DFT results

According to r2SCAN, the (11-20) surface of Zn2GeO4 in R-3 (ending in O over 2 O, from the bulk band edges) has an E_vac − E_VBM of 8.13 eV.

According to r2SCAN, the (110) surface of SnSi2O6 in C2/c (ending in O over SnO, from the bulk band edges) has an E_vac − E_VBM of 7.75 eV.

According to HSE06, the (011) surface of TlNO3-III in Pnma (ending in O over N and O, from the bulk band edges) has an E_vac − E_VBM of 7.50 eV.

At the r2SCAN level, the (010) surface of Ca2Ta2O7 in C2/m (ending in Ca over 2 O, from the bulk band edges) shows an E_vac − E_VBM of 6.24 eV.